First-principles data

crystal & symmetry & case & theory & remark & E$_{vac}$ − E$_{CBM}$ [eV] \\
\hline
ordered Sn$_{0.75}$Ge$_{0.25}$O & #4 & free-standing 2D crystal, 1L & revTPSS & doubtful & 2.9 \\
Al2 Ca1 Si2 & - & slab model of the (11$\bar{2}$0) surface, ~8 Å thick, outermost Ca replaced by Mg & DFT-PBEsol & - & 4.1 \\
S4 Sn1 Zr1 & #10 & free-standing 2D crystal, 1L & DFT-HSE06 & - & 6.1 \\
boron phosphide & - & Al-for-B substitution in a sheet, 1 out of 16 & optB86b-vdW & - & 4.2 \\
Cd1 Mg2 Te5 Zn2(010) surface & #44 & d$_{slab}$ = 8.9 Å & DFT-r2SCAN & - & 3.3 \\
Sr2GaSbO6 & I4/m & (100) surface, 5.5 Å film & WC & - & 3.0 \\
Mg1 S1 Se1 Zn1(11$\bar{2}$0) surface & #156 & d$_{slab}$ = 10.0 Å & HSE06@PBE & - & 3.2 \\
Hf1 S1 Se1 & #8 & free-standing 2D crystal, N = 2 layers & DFT (LDA) & - & 5.4 \\
lanthanum lutetium oxide(11$\bar{2}$0) surface & #156 & d$_{slab}$ = 7.5 Å & PBE0@PBE & - & 0.8 \\
Sb2 Se1 Te2 & - & free-standing 2D crystal & DFT-PBEsol & doubtful & 4.4 \\
CuPt-ordered InP$_{0.5}$As$_{0.5}$(11$\bar{2}$0) surface & #160 & d$_{slab}$ = 10.6 Å & PBE+D4 & - & 4.1 \\
tetragonal SrC2 & I4/mmm & (110) surface, 11.6 Å film & DFT-PBEsol & - & 3.0 \\